DFT results

- 4H-SiC, complex formed by a S atom occupying a C lattice site and a Ti atom occupying a Si lattice site, 4H polytype, charge +1, spin 1/2, on the quasi-cubic site of C and the quasi-cubic site of Si, about Cs symmetry, nucleus: Si with 3 C at 1.84 to 1.85 Å and 1 S at 2.17 Å, 3.78 Å from the atom with the most spin, mean of 2 alike: HSE06 (remark: not fully relaxed; the isotropic part lacks core polarization) principal ²⁹Si hyperfine value (smallest in size) -13.2 MHz, principal ²⁹Si hyperfine value (middle in size) -13.4 MHz, principal ²⁹Si hyperfine value (largest in size) -17.3 MHz
- Si diffusion along the Σ = 5 symmetrical [001] tilt boundary on the (210) plane in body-centred cubic W: r2SCAN (remark: this method missed its lab check; may depend on the cell's width) activation energy including any defect formation (along [001]) 3.56 eV, activation energy in the easiest direction minus the bulk's -1.70 eV, activation energy in the easiest direction minus the bulk's, plus the segregation energy -3.99 eV
- bixbyite In2O3, interstitial Ni, defect charge of +4: PBEsol distance from Ni to O (the 6 nearest O) 1.92 Å, stretching force constant between Ni and O (the 6 nearest O) 7.0 eV/Å²
- orthorhombic zirconium silicide ZrSi2 in Cmcm, Pt diffusion via vacancies, substitutional on the Si site, bound to V_Si, lattice parameters c < a < b: optB86b-vdW on r2SCAN geometries (remark: not checked against measurements) solute-vacancy binding energy (positive if they attract) -0.24 eV
- amorphous In-Ga-Zn-O (In:Ga:Zn = 1:4:1), O atom (bonded to 3 Ga; 2.81 Å from the defect) at an O vacancy (charge +2; the missing O was bonded to 1 In and 2 Ga; nearest metals Ga at 2.1 Å, In at 2.1 Å, Ga at 2.6 Å, Ga at 3.0 Å and In at 3.5 Å): r2SCAN (remark: not checked against measurements; a learned potential made the glass; without the cell's charged background, about 0.2 eV higher per unit of positive charge; with the core hole its sign may differ) initial-state O 1s binding-energy shift (relative to its element's mean in the defect-free film) -0.04 eV, initial-state O 1s binding-energy shift (relative to the same atom without the defect) 0.16 eV
- pristine Mo(110) slab, band of the rock of CH3 bonded to Mo and Si (mixed with the rock of CH3 bonded to Si; the highest in wavenumber of 3 such; one mode per cell) at the reacting site before the step Cl* + SiMe3* → SiMe3Cl (earlier: SiMe3Cl dissociates at its bond to Cl), in-plane cell area of 1.1 nm²: rev-vdW-DF2 (remark: such values missed their lab check in r2SCAN+rVV10) harmonic wavenumber 827 cm-1
- reaction Ru(CH2CHCHCH2)(PhEt)* → Ru(CH2CHCHCH2)* + PhEt* on Ru(10-15) precovered with 5.9 NH per nm², 1.69 nm² cell, PhEt: ethylbenzene: rev-vdW-DF2 (remark: this method missed its lab check on clean surfaces' barriers; the barrier may be far too high, as the path may not begin at the reactant's lowest pose; the layer rearranges into a higher form than its reference, and a lower one may exist; the search may have missed a lower arrangement of the layer) energy of the transition state relative to the gas-phase reactant -1.92 eV
- MgO in Fm-3m, Ti on Mg's site, charge 0, spin 1, about C2h symmetry, nucleus: Ti with 6 O at 2.14 to 2.19 Å, part of the defect and with the most spin: PBEsol on HSE06 geometries (remark: transition-metal guests' couplings missed their lab check; the orbital term is left out, and may be large) axial ⁴⁷Ti hyperfine coupling b (A∥ = a + 2b) -7.00 MHz
- amorphous Ga-Zn oxide (Ga:Zn = 2:1), Ga atom (bonded to 4 O at 1.82 to 1.93 Å), defect-free, quenched sample 4: LAK on r2SCAN geometries (remark: such values missed their lab check; a learned potential made the glass) quadrupole coupling C_Q of ⁷¹Ga -23.1 MHz
- h-BN, complex formed by a Mg atom occupying a B lattice site and interstitial H, at the measured lattice, charge -1, spin 1/2, about Cs symmetry, nucleus: N with 3 B at 1.45 to 1.51 Å and 1 Mg at 2.25 Å, 1.51 Å from the atom with the most spin: PBEsol on HSE06 geometries (remark: this charge is never the stable one) isotropic ¹⁴N hyperfine coupling a 17.3 MHz, axial ¹⁴N hyperfine coupling b (A∥ = a + 2b) 1.75 MHz, net spin on the atom (in its Voronoi cell) 0.043 electrons
- surface reaction H2O(ads) → OH(ads) + H(ads) on Rh(211) precovered with 1.7 ethylcyclopentadienyl groups per nm², in-plane cell area 1.78 nm²: r2SCAN+rVV10//rev-vdW-DF2 (remark: not checked against measurements; the slab's lower magnetic state isn't used) reaction energy (each species adsorbed separately) -0.58 eV
- cubic ordered InAs0.25P0.75 in P-43m, interstitial Pd, ordered structure, atoms exchanged with the bulk elements: r2SCAN+rVV10 with HSE06 band edges (remark: a lower state may be missing; not checked against measurements) formation energy with Fermi level in mid gap 0.75 eV, most stable charge with Fermi level in mid gap 0.00 e
- elementary step CH3C(C)O* + * → CH3CO* + C* on Pt(111): r2SCAN+rVV10//rev-vdW-DF2 (remark: the same calculation in rev-vdW-DF2 missed its lab check) activation barrier from the adsorbed reactant 0.97 eV
- reaction CuCl* → Cu* + Cl* on Al/Cu-terminated θ-CuAl2(101): harmonic transition-state theory on optB88-vdW//rev-vdW-DF2 (remark: the same calculation in rev-vdW-DF2 missed its lab check on barriers; it probably has a faster way to split) log10 of the forward rate constant in s⁻¹ (200 °C) 11.8, log10 of the forward rate constant in s⁻¹ (300 °C) 11.9, log10 of the forward rate constant in s⁻¹ (400 °C) 12.0, log10 of the backward rate constant in s⁻¹ (300 °C, per site at unit coverages) 10.5, log10 of the reaction probability per collision from the gas (300 °C) 0.0
- H⁺ release from aqueous [Pd(C5H7O2)(H2O)2]⁺ to form dissolved [Pd(C5H7O2)(OH)(H2O)], ligand, in any protonation state: acetylacetonate: LC-ωPBE-D3(BJ)/SMD//B3LYP-D4 with no outer waters and a literature proton hydration energy (remark: the same calculation in ωB97M-V/SMD missed its lab check; the method's mean absolute error on like measurements is 4.1 log units; a structure keeps a stray imaginary mode) pKa at 25 °C 6.2
- near-interface C interstitial in nitrided SiO2/4H-SiC on the polar faces, 0.6 Å into the amorphous SiO2 from interface 2, the C face, (000-1), of 4H-SiC against nitrided SiO2, bonded to 1 C + 1 O at charge +2, bonded to 1 C + 1 O + 1 Si at charge -2, Fermi level at the VBM of 4H-SiC, against graphite: r2SCAN (remark: one site in one model; not checked against measurements) formation energy (charge +2) 2.34 eV
- monoclinic HfO2(-111) hydroxylated with 2.3 nm⁻² terminal and 2.3 nm⁻² bridging OH, then with 4.6 nm⁻² of the OH exchanged for F, one impact of a neutral 25 eV Ar atom, perpendicular incidence, target point 0.1 Å from the highest Hf, line 1.88 Å from F lying 0.6 Å above the top and 0.10 Å from Hf lying 0.4 Å below the top, substrate at 0 K: r2SCAN molecular dynamics (remark: not checked against measurements; one trajectory, not a mean) exit angle of the reflected Ar (from the normal) 8 degrees, scattering angle of the reflected Ar (from its incident direction) 172 degrees
- hexagonal vanadium aluminum carbide V2AlC in P63/mmc, Ge atom occupying a C lattice site: PBEsol on r2SCAN geometries (remark: not checked against measurements) solution energy (against bulk Ge and diamond) 4.84 eV
- H interstitial at the coincidence-lattice interface between C54 TiSi2(001) and N-terminated TiN(111), 1 solute per 1.38 nm², 7:19 surface-cell coincidence, twist 4.2°, TiN strain -3.1% and -3.6%, axes set so that a < b < c: RPBE (remark: the same calculation in r2SCAN missed its lab check; an idealized interface, with no sites tried inside the TiN; the fracture surfaces are metastable; the host has moments that may be an artifact; the conductor would break within itself first) Rice-Wang change in the work of separation per solute atom (negative if embrittling) (solute on the TiSi2 fracture surface) -1.20 eV
- supported Bi_4 cluster on bare β-phase Si3N4(0001), adsorbed without reacting with the surface: PBEsol (remark: the same calculation in r2SCAN+rVV10 missed its lab check; the surface is metastable, as it has a lower form) energy of the heaped or upright form less the flat-lying form -0.60 eV
- aluminum nitride AlN, complex formed by a Sc atom occupying an Al lattice site and an Al vacancy defect, minimum-energy configuration at every charge state: HSE06 (remark: not checked against measurements) lowest principal value of the elastic dipole (positive if it expands the crystal) (charge -1, Fermi level at the valence band top) -0.4 eV, middle principal value of the elastic dipole (positive if it expands the crystal) (charge -1, Fermi level at the valence band top) 21.3 eV, highest principal value of the elastic dipole (positive if it expands the crystal) (charge -1, Fermi level at the valence band top) 22.2 eV
- interstitial Cl in amorphous In-Ga-Zn oxide (In:Ga:Zn = 2:3:1), charge -1, as a chloride ion, with Cl bonded to Zn at 2.40 Å, In at 2.50 Å: r2SCAN (remark: a learned potential made the glass) highest harmonic wavenumber of the defect's atoms, with the host held 272 cm-1, Bader charge of that Cl -0.65 e
- Ge, complex formed by N on a lattice site and interstitial O, at the measured lattice, charge +1, Cs symmetry, local vibrational mode: the highest of 5, an asymmetric Ge-O-Ge stretch: RPBE harmonic wavenumber (64-site cell, one k-point) 796 cm-1
- Zn→Al substitution (Zn in place of Al) at the Σ3 (111)[1-10] symmetric tilt GB in CsCl-structure RhAl, Al-site substitution at the loosest site, GB area per solute 0.61 nm²: r2SCAN (remark: not checked against measurements) segregation energy from a substitutional site in bulk RhAl (negative if bound) -0.12 eV